Simulation summary

* S diffusing along the (11-21)[1-100] STGB of hcp Ru: r²SCAN (remark: this method missed its lab check) ΔE<sub>sub</sub> of S relative to the most stable S state there 0.00 eV, E(S_Ru + V_Ru pair) − E(most stable S state there) 1.23 eV, ΔE of the S interstitial or interstitialcy vs. the most stable S configuration there 2.13 eV
* volume diffusion of sulfur in molybdenum: GGA-PBEsol (remark: the same calculation in r2SCAN missed its lab check) ΔE<sub>sub</sub> of S relative to the most stable S state there 0.00 eV, ΔE of the S interstitial or interstitialcy vs. the most stable S configuration there 2.84 eV